compound  case  method  remark  ¹⁷O quadrupolar coupling constant C_Q [MHz]  asymmetry parameter of the nuclear quadrupole interaction
InGaZnO4 (amorphous, low density, 5.53 g/cm³)  O atom (bonded to 3 In and 1 Zn at 1.92 to 2.37 Å), defect-free, quenched sample 7  r²SCAN  such values missed their lab check; a learned potential made the glass  -2.65  0.72